crystal  system  theory  remark  result
In-Ga-O in the amorphous phase (In:Ga at. ratio 3:1)  In atom (bonded to 5 O; 2.62 Å from the defect) at interstitial H (charge -1; as a hydroxyl; nearest metals In at 2.6 Å, In at 2.6 Å, In at 2.6 Å, In at 2.8 Å and In at 3.1 Å)  DFT (r2SCAN)  not checked against measurements; a learned potential made the glass; it may ionize in a larger cell; metals trap two of the electrons, and in HSE06 such forms are almost never as stable as charge +1; includes a lasting rearrangement of the glass; without the cell's charged background, about 0.2 eV higher per unit of positive charge; with the core hole its sign may differ  In 1s binding energy shift in the initial-state approximation, relative to the In mean in the pristine film -0.03 eV; defect-induced initial-state shift in the In 1s binding energy of the same atom -0.07 eV
amorphous In-Ga-Zn oxide (In:Ga:Zn = 5:1:3)  In atom (with a share of the trapped electrons; neighbours O at 2.21, 2.21, 2.22, 2.22 and 2.27 Å; nearest metal In at 2.84 Å; 2.5 Å from the defect) at an O vacancy holding one H (charge -1; as H on metal; the missing O was bonded to 3 In and 1 Zn; nearest metals In at 1.9 Å, Zn at 2.3 Å, In at 2.3 Å, In at 2.5 Å and In at 3.7 Å)  DFT (r2SCAN)  not checked against measurements; a learned potential made the glass; it may ionize in a larger cell; metals trap two of the electrons, and in HSE06 such forms are almost never as stable as charge +1; without the cell's charged background, about 0.2 eV higher per unit of positive charge; with the core hole its sign may differ  In 1s binding energy shift in the initial-state approximation, relative to the In mean in the pristine film 0.09 eV; defect-induced initial-state shift in the In 1s binding energy of the same atom -0.17 eV
In-Zn-O in the amorphous phase (In:Zn at. ratio 1:3)  In atom (bonded to 5 O; 3.28 Å from the defect) at an O vacancy holding one H (charge +1; as H on metal; the missing O was bonded to 3 In and 1 Zn; nearest metals Zn at 2.0 Å, In at 2.1 Å, In at 2.2 Å, In at 2.7 Å and Zn at 2.8 Å)  DFT (r2SCAN)  not checked against measurements; a learned potential made the glass; without the cell's charged background, about 0.2 eV higher per unit of positive charge; with the core hole its sign may differ  In 1s binding energy shift in the initial-state approximation, relative to the In mean in the pristine film 0.31 eV; defect-induced initial-state shift in the In 1s binding energy of the same atom -0.01 eV
a-InGaZnO (In:Ga:Zn = 1:3:2)  In atom (bonded to 4 O; to 5 O without the defect; 2.50 Å from the defect) at an O vacancy (charge 0; the missing O was bonded to 1 In, 1 Ga and 2 Zn; nearest metals Ga at 1.4 Å, Zn at 1.4 Å, In at 2.5 Å, Zn at 2.7 Å and Zn at 3.4 Å)  DFT (r2SCAN)  not checked against measurements; a learned potential made the glass; with the core hole its sign may differ  In 1s binding energy shift in the initial-state approximation, relative to the In mean in the pristine film 0.01 eV; defect-induced initial-state shift in the In 1s binding energy of the same atom 0.32 eV
amorphous In-Ga-Zn oxide (In:Ga:Zn = 3:2:1)  In atom (with a share of the trapped electrons; neighbours O at 2.27, 2.28, 2.51 and 2.64 Å; nearest metal In at 2.96 Å; 1.62 Å from the defect) at an O vacancy (charge 0; the missing O was bonded to 2 In and 1 Zn; nearest metals In at 1.6 Å, In at 2.3 Å, Ga at 2.8 Å, Zn at 2.9 Å and Ga at 3.4 Å)  DFT (r2SCAN)  not checked against measurements; a learned potential made the glass; with the core hole its sign may differ  In 1s binding energy shift in the initial-state approximation, relative to the In mean in the pristine film 0.83 eV; defect-induced initial-state shift in the In 1s binding energy of the same atom 0.33 eV
amorphous In-Ga-Zn oxide (In:Ga:Zn = 3:1:2)  In atom (bonded to 5 O; 3.95 Å from the defect) at an O vacancy (charge +2; the missing O was bonded to 3 In and 1 Zn; nearest metals Zn at 1.9 Å, In at 2.3 Å, In at 2.4 Å, In at 2.6 Å and In at 3.4 Å)  DFT (r2SCAN)  not checked against measurements; a learned potential made the glass; includes a lasting rearrangement of the glass; without the cell's charged background, about 0.2 eV higher per unit of positive charge; with the core hole its sign may differ  In 1s binding energy shift in the initial-state approximation, relative to the In mean in the pristine film 0.41 eV; defect-induced initial-state shift in the In 1s binding energy of the same atom -0.12 eV
In-Ga-O in the amorphous phase (In:Ga at. ratio 1:1)  In atom (with a share of the trapped electrons; neighbours O at 2.15, 2.23, 2.31, 2.48, 2.56 and 2.58 Å; nearest metal In at 2.87 Å; 3.04 Å from the defect) at interstitial H (charge -1; as a hydroxyl; nearest metals In at 2.7 Å, In at 2.7 Å, Ga at 2.9 Å, In at 3.0 Å and In at 3.0 Å)  DFT (r2SCAN)  not checked against measurements; a learned potential made the glass; metals trap two of the electrons, and in HSE06 such forms are almost never as stable as charge +1; without the cell's charged background, about 0.2 eV higher per unit of positive charge; with the core hole its sign may differ  In 1s binding energy shift in the initial-state approximation, relative to the In mean in the pristine film 0.30 eV; defect-induced initial-state shift in the In 1s binding energy of the same atom 0.17 eV
amorphous In-Ga-Zn oxide (In:Ga:Zn = 4:2:3)  In atom (bonded to 4 O; to 5 O without the defect; 2.32 Å from the defect) at an O vacancy (charge 0; the missing O was bonded to 1 In, 1 Ga and 1 Zn; nearest metals Ga at 1.6 Å, Zn at 1.7 Å, In at 2.3 Å, In at 3.0 Å and Zn at 3.1 Å)  DFT (r2SCAN)  not checked against measurements; a learned potential made the glass; with the core hole its sign may differ  In 1s binding energy shift in the initial-state approximation, relative to the In mean in the pristine film 0.69 eV; defect-induced initial-state shift in the In 1s binding energy of the same atom 0.46 eV
a-InGaZnO (In:Ga:Zn = 2:1:2)  In atom (bonded to 6 O; 3.49 Å from the defect) at an O vacancy holding one H (charge -1; as H on metal; the missing O was bonded to 1 In, 1 Ga and 2 Zn; nearest metals Ga at 1.5 Å, In at 1.9 Å, Zn at 2.2 Å, In at 3.0 Å and In at 3.6 Å)  DFT (r2SCAN)  not checked against measurements; a learned potential made the glass; metals trap two of the electrons, and in HSE06 such forms are almost never as stable as charge +1; without the cell's charged background, about 0.2 eV higher per unit of positive charge; with the core hole its sign may differ  In 1s binding energy shift in the initial-state approximation, relative to the In mean in the pristine film -0.27 eV; defect-induced initial-state shift in the In 1s binding energy of the same atom -0.24 eV
amorphous InGaZnO4 of low density (5.24 g/cm³)  In atom (bonded to 6 O; 3.84 Å from the defect) at an O vacancy holding one H (charge +1; as H on metal; the missing O was bonded to 2 In, 1 Ga and 1 Zn; nearest metals Ga at 1.8 Å, Zn at 2.0 Å, In at 2.5 Å, In at 3.1 Å and In at 3.7 Å)  DFT (r2SCAN)  not checked against measurements; a learned potential made the glass; without the cell's charged background, about 0.2 eV higher per unit of positive charge; with the core hole its sign may differ  In 1s binding energy shift in the initial-state approximation, relative to the In mean in the pristine film 0.18 eV; defect-induced initial-state shift in the In 1s binding energy of the same atom 0.24 eV
a-InGaZnO (In:Ga:Zn = 10:1:1)  In atom (bonded to 5 O; 3.39 Å from the defect) at interstitial H (charge +1; as a hydroxyl; nearest metals In at 2.5 Å, In at 2.7 Å, Ga at 2.7 Å, In at 2.8 Å and In at 2.9 Å)  DFT (r2SCAN)  not checked against measurements; a learned potential made the glass; includes a lasting rearrangement of the glass; without the cell's charged background, about 0.2 eV higher per unit of positive charge; with the core hole its sign may differ  In 1s binding energy shift in the initial-state approximation, relative to the In mean in the pristine film 0.46 eV; defect-induced initial-state shift in the In 1s binding energy of the same atom 0.34 eV
a-InGaZnO (In:Ga:Zn = 2:1:1)  In atom (bonded to 5 O; 3.29 Å from the defect) at interstitial H (charge -1; as a hydroxyl; nearest metals In at 2.6 Å, Zn at 2.6 Å, In at 2.6 Å, In at 2.6 Å and Zn at 2.7 Å)  DFT (r2SCAN)  not checked against measurements; a learned potential made the glass; it may ionize in a larger cell; metals trap two of the electrons, and in HSE06 such forms are almost never as stable as charge +1; without the cell's charged background, about 0.2 eV higher per unit of positive charge; with the core hole its sign may differ  In 1s binding energy shift in the initial-state approximation, relative to the In mean in the pristine film 0.11 eV; defect-induced initial-state shift in the In 1s binding energy of the same atom 0.04 eV
a-InGaZnO (In:Ga:Zn = 2:2:1)  In atom (with a share of the trapped electrons; neighbours O at 2.11, 2.21, 2.27 and 2.27 Å; nearest metal Ga at 2.58 Å; 4.55 Å from the defect) at interstitial H (charge -1; as a hydroxyl; nearest metals Zn at 2.4 Å, Ga at 2.5 Å, In at 2.5 Å, In at 3.0 Å and Ga at 3.2 Å)  DFT (r2SCAN)  not checked against measurements; a learned potential made the glass; it may ionize in a larger cell; metals trap two of the electrons, and in HSE06 such forms are almost never as stable as charge +1; without the cell's charged background, about 0.2 eV higher per unit of positive charge; with the core hole its sign may differ  In 1s binding energy shift in the initial-state approximation, relative to the In mean in the pristine film 0.01 eV; defect-induced initial-state shift in the In 1s binding energy of the same atom -0.32 eV
In-Zn-O in the amorphous phase (In:Zn at. ratio 1:1)  In atom (bonded to 5 O; 2.56 Å from the defect) at an O vacancy (charge +2; the missing O was bonded to 4 In; nearest metals In at 2.1 Å, In at 2.3 Å, In at 2.3 Å, In at 2.6 Å and Zn at 3.0 Å)  DFT (r2SCAN)  not checked against measurements; a learned potential made the glass; without the cell's charged background, about 0.2 eV higher per unit of positive charge; with the core hole its sign may differ  In 1s binding energy shift in the initial-state approximation, relative to the In mean in the pristine film 0.19 eV; defect-induced initial-state shift in the In 1s binding energy of the same atom -0.12 eV
a-InGaZnO (In:Ga:Zn = 1:4:1)  In atom (bonded to 5 O; 3.06 Å from the defect) at interstitial H (charge +1; as a hydroxyl; nearest metals Ga at 2.4 Å, Ga at 2.5 Å, Ga at 2.6 Å, Ga at 2.6 Å and In at 2.7 Å)  DFT (r2SCAN)  not checked against measurements; a learned potential made the glass; without the cell's charged background, about 0.2 eV higher per unit of positive charge; with the core hole its sign may differ  In 1s binding energy shift in the initial-state approximation, relative to the In mean in the pristine film -0.18 eV; defect-induced initial-state shift in the In 1s binding energy of the same atom 0.20 eV
amorphous In-Ga-Zn oxide (In:Ga:Zn = 1:1:4)  In atom (neighbours O at 1.97, 2.11, 2.12, 2.23 and 2.26 Å; nearest metal Zn at 3.07 Å), defect-free, quenched sample 1  DFT (r2SCAN)  not checked against measurements; a learned potential made the glass  In 1s binding energy shift in the initial-state approximation, relative to the In mean in the pristine film -0.37 eV
a-InGaZnO (In:Ga:Zn = 5:1:6)  In atom (neighbours O at 2.14, 2.18, 2.20, 2.22 and 2.47 Å; H at 1.86 Å; nearest metal Zn at 2.96 Å; 1.86 Å from the defect) at interstitial H (charge -1; as H on metal; nearest metals In at 1.9 Å, Zn at 1.9 Å, Zn at 2.4 Å, In at 2.5 Å and Ga at 3.2 Å)  DFT (r2SCAN)  not checked against measurements; a learned potential made the glass; usually not the lowest form at this charge; without the cell's charged background, about 0.2 eV higher per unit of positive charge; with the core hole its sign may differ  In 1s binding energy shift in the initial-state approximation, relative to the In mean in the pristine film 0.11 eV; defect-induced initial-state shift in the In 1s binding energy of the same atom -0.11 eV
In-Zn-O in the amorphous phase (In:Zn at. ratio 1:2)  In atom (bonded to 6 O; 3.49 Å from the defect) at interstitial H (charge -1; as a hydroxyl; nearest metals Zn at 2.5 Å, Zn at 2.5 Å, Zn at 2.6 Å, Zn at 2.6 Å and In at 2.7 Å)  DFT (r2SCAN)  not checked against measurements; a learned potential made the glass; it may ionize in a larger cell; metals trap two of the electrons, and in HSE06 such forms are almost never as stable as charge +1; without the cell's charged background, about 0.2 eV higher per unit of positive charge; with the core hole its sign may differ  In 1s binding energy shift in the initial-state approximation, relative to the In mean in the pristine film -0.07 eV; defect-induced initial-state shift in the In 1s binding energy of the same atom -0.23 eV
a-InGaZnO (In:Ga:Zn = 3:1:1)  In atom (bonded to 6 O; 3.16 Å from the defect) at an O vacancy holding two H (charge 0; as two H on metals; the missing O was bonded to 3 In; nearest metals In at 2.0 Å, In at 2.2 Å, In at 2.5 Å, Zn at 2.6 Å and In at 3.6 Å)  DFT (r2SCAN)  not checked against measurements; a learned potential made the glass; with the core hole its sign may differ  In 1s binding energy shift in the initial-state approximation, relative to the In mean in the pristine film -0.20 eV; defect-induced initial-state shift in the In 1s binding energy of the same atom 0.08 eV
a-InGaZnO (In:Ga:Zn = 4:1:1)  In atom (bonded to 5 O; 3.44 Å from the defect) at an O vacancy holding one H (charge -1; as H on metal; the missing O was bonded to 2 In and 1 Ga; nearest metals In at 1.7 Å, In at 1.8 Å, In at 2.1 Å, In at 3.0 Å and In at 3.6 Å)  DFT (r2SCAN)  not checked against measurements; a learned potential made the glass; it may ionize in a larger cell; metals trap two of the electrons, and in HSE06 such forms are almost never as stable as charge +1; without the cell's charged background, about 0.2 eV higher per unit of positive charge; with the core hole its sign may differ  In 1s binding energy shift in the initial-state approximation, relative to the In mean in the pristine film -0.02 eV; defect-induced initial-state shift in the In 1s binding energy of the same atom -0.15 eV
non-crystalline In2O3  In atom (bonded to 4 O; to 5 O without the defect; 3.34 Å from the defect) at an O vacancy (charge +2; the missing O was bonded to 3 In; nearest metals In at 2.1 Å, In at 2.5 Å, In at 3.3 Å, In at 3.4 Å and In at 3.5 Å)  DFT (r2SCAN)  not checked against measurements; a learned potential made the glass; includes a lasting rearrangement of the glass; without the cell's charged background, about 0.2 eV higher per unit of positive charge; with the core hole its sign may differ  In 1s binding energy shift in the initial-state approximation, relative to the In mean in the pristine film 0.24 eV; defect-induced initial-state shift in the In 1s binding energy of the same atom 0.42 eV
a-InGaZnO (In:Ga:Zn = 2:3:1)  In atom (bonded to 5 O and 1 H; to 6 O without the defect; 1.94 Å from the defect) at an O vacancy holding one H (charge +1; as H on metal; the missing O was bonded to 1 In and 2 Ga; nearest metals Ga at 2.0 Å, In at 2.0 Å, Ga at 2.4 Å, Ga at 3.5 Å and Zn at 3.5 Å)  DFT (r2SCAN)  not checked against measurements; a learned potential made the glass; without the cell's charged background, about 0.2 eV higher per unit of positive charge; with the core hole its sign may differ  In 1s binding energy shift in the initial-state approximation, relative to the In mean in the pristine film 0.40 eV; defect-induced initial-state shift in the In 1s binding energy of the same atom 0.36 eV
In-Zn-O in the amorphous phase (In:Zn at. ratio 5:1)  In atom (with a share of the trapped electrons; neighbours O at 2.12, 2.15, 2.22 and 2.23 Å; nearest metal In at 3.11 Å; 2.85 Å from the defect) at interstitial H (charge -1; as a hydroxyl; nearest metals In at 2.6 Å, In at 2.7 Å, In at 2.8 Å, In at 2.9 Å and In at 2.9 Å)  DFT (r2SCAN)  not checked against measurements; a learned potential made the glass; it may ionize in a larger cell; metals trap two of the electrons, and in HSE06 such forms are almost never as stable as charge +1; includes a lasting rearrangement of the glass; without the cell's charged background, about 0.2 eV higher per unit of positive charge; with the core hole its sign may differ  In 1s binding energy shift in the initial-state approximation, relative to the In mean in the pristine film 0.21 eV; defect-induced initial-state shift in the In 1s binding energy of the same atom 0.06 eV
amorphous In-Ga oxide (In:Ga = 1:5)  In atom (bonded to 5 O; 3.48 Å from the defect) at an O vacancy (charge 0; the missing O was bonded to 1 In and 3 Ga; nearest metals Ga at 1.3 Å, In at 2.2 Å, Ga at 2.4 Å, Ga at 3.0 Å and In at 3.5 Å)  DFT (r2SCAN)  not checked against measurements; a learned potential made the glass; with the core hole its sign may differ  In 1s binding energy shift in the initial-state approximation, relative to the In mean in the pristine film 0.46 eV; defect-induced initial-state shift in the In 1s binding energy of the same atom 0.04 eV